We ran DFT (r2SCAN) on SrCaNb<sub>2</sub>O<sub>6</sub> in Pmn2<sub>1</sub> and found that its heat of formation is -3.06 eV/atom.